BaBrK3Se2 in P4/mmm by SCAN (remark: doubtful: it includes the strain energy of another functional's geometry) → formation energy -1.7 eV per atom